Calculated properties

According to r2SCAN with semicore states, a Ga atom (bonded to 4 O at 1.82 to 1.91 Å) in amorphous indium gallium zinc oxide with an atomic ratio of In:Ga:Zn = 1:3:6 (quenched, defect-free, sample ID 8) (remark: such values missed their lab check; a learned potential made the glass) has a quadrupole interaction constant C_Q of the ⁷¹Ga nucleus of 17.8 MHz.

According to HSE06 on r2SCAN geometries, a Ga atom (bonded to 5 O; 3.86 Å from the defect) at an O vacancy (charge +2; the missing O was bonded to 1 In and 2 Zn; nearest metals Zn at 2.0 Å, In at 2.0 Å, Zn at 2.1 Å, Ga at 3.5 Å and In at 3.7 Å) in amorphous In-Ga-Zn oxide (In:Ga:Zn = 1:2:1) (remark: such values missed their lab check; a learned potential made the glass; includes a lasting rearrangement of the glass) has a quadrupole interaction constant C_Q of the ⁷¹Ga nucleus of 20.5 MHz.